[rev-vdW-DF2] Ir(acac)(CO) on Ir(211), acac: acetylacetonate: Ir-C bond length within the adsorbate = 1.86 Å